| crystal | case | theory | remark | result |
|---|---|---|---|---|
| bare cubic TaN(100), distorted | surface Ta atom (bonded to 5 N, and to C of the adsorbate; 0.5 Å below the adsorbate-free surface's top heavy atom; one of 2 alike) beside intact adsorbed C2H4, coverage 0.65 per nm² | r²SCAN+rVV10 | the thin slab distorts; the surface is metastable, as it has a lower form | distance from Ta to its nearest bonded N neighbour 2.19 Å; maximum Ta–N bond length 2.41 Å; bond length between surface Ta and adsorbate C 2.21 Å |
| bare Ru(0001) | Ta atom (bonded to 4 N, and to Ru of the surface) of intact adsorbed Ta(NtBu)(NEt2)3, coverage 0.63 per nm² | r²SCAN+rVV10 | - | distance from Ta to its nearest bonded N neighbour 1.93 Å; maximum Ta–N bond length 2.31 Å; Ta–Ru bond length to the surface 2.49 Å; vertical distance above the highest heavy atom of the adsorbate-free surface 2.3 Å |
| Ge(100)-(2×1), with one H on each dimer atom | Ta atom (in C8H24N4Ta; bonded to 4 N, and to Ge of the surface) of the adsorbed product of the step Ge-H* + Ta(NMe2)5 → Ge-Ta(NMe2)4* + HNMe2, coverage 0.78 per nm² | r²SCAN+rVV10 | the product may have lower forms | distance from Ta to its nearest bonded N neighbour 1.95 Å; maximum Ta–N bond length 2.02 Å; Ta–Ge bond length to the surface 2.90 Å; vertical distance above the highest heavy atom of the adsorbate-free surface 3.1 Å |